[LAK on r2SCAN geometries] 4H polytype of SiC (P6₃mc) in which thallium occupies 1.56% of the silicon sites (7.6×10²⁰ dopants per cm³), periodic array of neutral dopants, site beside 4 C (hexagonal), at the undoped r2SCAN lattice, site symmetry 3m, no spin-orbit coupling (remark: not checked against measurements; another form is close in energy, and other methods may prefer it; the valence band edge is ill-defined): calculated mean height above the valence band edge of the minority-spin impurity band in the forbidden gap = 0.21 eV, calculated lowest energy of the in-gap impurity band in the minority-spin channel with respect to the valence band edge = 0.00 eV, calculated minority-spin in-gap impurity band maximum above the valence band edge = 0.41 eV, occupation of the minority-spin impurity band in the band gap = 50 %, Tl character of the minority-spin in-gap impurity band = 15 %, proportion of the impurity-induced minority-spin gap states on the thallium atom's nearest neighbours = 32 %